First-principles data

a C vacancy with added H near the interface of nitrided SiO2 on the polar faces of 4H-SiC, 3.8 Å into the 4H-SiC from interface 1, the Si face, (0001), of 4H-SiC against nitrided SiO2 by TASK (remark: one site in one model; one charge is only metastable; the passivant doesn't stay bonded at the defect; the defect moves or rebonds away from this site; the same calculation in HSE06 missed its lab check) => ε(-1/-2) − E_VBM, 4H-SiC 3.11 eV